Computed values

SnHg$_{2}$F$_{6}$ (space group P$\bar{6}$2m); GGA-PBEsol; volume: 16.1 Å3/atom
GeIn$_{2}$Te$_{4}$ (space group R$\bar{3}$m), with the lattice vectors of GeBi$_{2}$Te$_{4}$; rev-vdW-DF2; DOS within ~0.2 eV of E$_{F}$: 0.266 states/eV per atom
MnPtNiGa (space group F$\bar{4}$3m), pressure: 8 GPa; PET-OMat-S (machine-learned potential); volume: 13.1 Å3/atom
Ni$_{3}$Cu (space group Pmm2); GGA-PBEsol; volume: 10.6 Å3/atom
Cd$_{4}$ZnO$_{5}$ (space group R3m), pressure: 4 GPa; r²SCAN; strong-absorption onset (α = 10 μm⁻¹): 1.861 eV; R at 589 nm: 13.63 %; real part of the complex refractive index at 589 nm: 1.998; k (589 nm): 0.515; real part of the complex refractive index at 193 nm: 1.834; k (193 nm): 0.564
FeRuZn$_{6}$ (space group Cmcm); GGA-PBEsol; net magnetization: 0.00 μ_B/atom
Pb$_{4}$Sn$_{2}$Se$_{5}$Te (space group P3m1), pressure: 6 GPa; r²SCAN; volume: 26.8 Å3/atom
Ca$_{2}$Ti$_{2}$O$_{5}$ (space group Pmmm); r²SCAN; volume: 12.6 Å3/atom
MgFePdPt (space group Pmma), Pmma ordering, 100% unlike pairs; r²SCAN; ρ: 10.76 g/cc; mean nearest-neighbour (NN) spacing: 2.674 Å
CdNb2O6 (space group C2/m), -3.6% biaxial strain in the (001) plane, other dimensions held; HSE; calculated band gap: 4.69 eV
MoFe2B4 (space group Immm), -2% biaxial strain in the (001) plane; MACE-MPA-0 (machine-learned potential); total energy per atom referenced to zero strain: 12.97 meV per atom; average in-plane stress (σ$_{xx}$ + σ$_{yy}$)/2 (tensile > 0): -13.32 GPa
NaAg3VTe4 (space group P-43m); DFT-LDA; DOS within ~0.2 eV of E$_{F}$: 0.418 states/eV per atom; spin polarization near E$_{F}$: 99.98 %; maximum atom-resolved spin moment: 1.166 μB